Calculated properties

La5YGe4 (space group R-3) by DFT (r2SCAN) (remark: the magnetic order is undecided) => net magnetic moment μ 0.10 Bohr magnetons per atom
trigonal AgPtAuO<sub>2</sub> (space group P-3m1) by DFT (r2SCAN) => net magnetic moment μ 0.00 Bohr magnetons per atom
orthorhombic Lu<sub>2</sub>Fe<sub>4</sub>SnGeSi<sub>2</sub> (space group Amm2) by DFT (r2SCAN) => net magnetic moment μ 1.01 Bohr magnetons per atom
FeCo3Rh4Si4 (space group Pm) by DFT (r2SCAN) => net magnetic moment μ 0.55 Bohr magnetons per atom
hexagonal Nb<sub>12</sub>CrAl<sub>5</sub>C<sub>6</sub> (space group P-62m) by DFT (r2SCAN) => net magnetic moment μ 0.00 Bohr magnetons per atom
SrCaSc2O5 (space group Cmcm) by DFT (r2SCAN) => net magnetic moment μ 0.00 Bohr magnetons per atom
tetragonal Co<sub>2</sub>SnBr<sub>6</sub> (space group I4mm) by r²SCAN+rVV10 => net magnetic moment μ 0.00 Bohr magnetons per atom
monoclinic BiGaO<sub>2</sub>(CO<sub>3</sub>) (space group P2<sub>1</sub>/c) by r²SCAN+rVV10 => net magnetic moment μ 0.00 Bohr magnetons per atom
monoclinic MnTcF<sub>6</sub> (space group P2/c) by r²SCAN+U => net magnetic moment μ 0.00 Bohr magnetons per atom
tetragonal MnAs (space group P4/nmm) by DFT (r2SCAN) => net magnetic moment μ 0.00 Bohr magnetons per atom [measured: MnAs (phase not stated): saturation moment per atom 1.7 μB (low-temperature saturation value)]
tetragonal YVGe (space group I4/mmm) by DFT (r2SCAN) => net magnetic moment μ 0.00 Bohr magnetons per atom
Ba2Sb2Te5 (space group Pnnm) by DFT (r2SCAN) => net magnetic moment μ 0.00 Bohr magnetons per atom
cubic AgPtSe<sub>2</sub> (space group Fd-3m) by r²SCAN+rVV10 => net magnetic moment μ 0.00 Bohr magnetons per atom
hexagonal RhTi<sub>4</sub>N<sub>3</sub> (space group P6<sub>3</sub>/mmc) by DFT (PBEsol) => net magnetic moment μ 0.00 Bohr magnetons per atom
LuZrO3F (space group R3m) by DFT (r2SCAN) => net magnetic moment μ 0.00 Bohr magnetons per atom
orthorhombic Ba<sub>2</sub>Mg<sub>3</sub>O<sub>5</sub> (space group Pmmm) by DFT (r2SCAN) => net magnetic moment μ 0.00 Bohr magnetons per atom
orthorhombic BaCaS<sub>2</sub> (space group Pnma) by DFT (r2SCAN) => net magnetic moment μ 0.00 Bohr magnetons per atom
cubic Sc<sub>3</sub>VCr<sub>2</sub>CH (space group Fd-3m) by DFT (r2SCAN) => net magnetic moment μ 0.56 Bohr magnetons per atom
Ge3N4 (space group Cm) by DFT (r2SCAN) => net magnetic moment μ 0.00 Bohr magnetons per atom
rhombohedral Ga<sub>4</sub>Al<sub>10</sub>O<sub>17</sub> (space group R-3m) by DFT (r2SCAN) => net magnetic moment μ 0.00 Bohr magnetons per atom
tetragonal HoFeC (space group P4<sub>2</sub>/mmc) by DFT (r2SCAN) (remark: 4f moments left out) => net magnetic moment μ 0.00 Bohr magnetons per atom
orthorhombic LaAuS (space group Cmcm) by r²SCAN+rVV10 => net magnetic moment μ 0.00 Bohr magnetons per atom
BiSb2S5 (space group Imm2) by r²SCAN+rVV10 => net magnetic moment μ 0.00 Bohr magnetons per atom
hexagonal ZnRh<sub>2</sub>O<sub>5</sub> (space group P6<sub>3</sub>/mmc) by DFT (r2SCAN) (remark: the magnetic order is undecided) => net magnetic moment μ 0.06 Bohr magnetons per atom
orthorhombic MgBeH<sub>4</sub> (space group Cmcm) by DFT (r2SCAN) => net magnetic moment μ 0.00 Bohr magnetons per atom
mackinawite (FeS) (space group P4/nmm) by BEEF-vdW => net magnetic moment μ 0.00 Bohr magnetons per atom
rhombohedral La<sub>4</sub>Fe<sub>3</sub>Ru (space group R-3m) by DFT (r2SCAN) => net magnetic moment μ 0.00 Bohr magnetons per atom
Pt2ZrSe4 (space group P63/mmc) by r²SCAN+rVV10 => net magnetic moment μ 0.00 Bohr magnetons per atom
orthorhombic Rb<sub>2</sub>K<sub>2</sub>ZrPo<sub>4</sub> (space group Pbcn) by DFT (r2SCAN) => net magnetic moment μ 0.00 Bohr magnetons per atom
monoclinic Fe<sub>2</sub>Ru<sub>2</sub>CuGa<sub>7</sub> (space group C2) by DFT (r2SCAN) => net magnetic moment μ 0.00 Bohr magnetons per atom
YFeAsO6 (space group Pna21) by r²SCAN+U+rVV10 => net magnetic moment μ 0.00 Bohr magnetons per atom
triclinic CuInAlTe<sub>4</sub> (space group P-1) by r²SCAN+rVV10 => net magnetic moment μ 0.00 Bohr magnetons per atom